TaPI (space group P-6m2), under +3% shear between [11-20] and [1-100]
functional: optB88-vdW
density of states within about 0.4 eV of the Fermi level: 0.579 states/eV per atom